Computed values

At the PET-OMat-S (machine-learned potential) level, Pd₃Ag₂Au (space group Amm2) shows a formation energy of -0.07 eV/atom.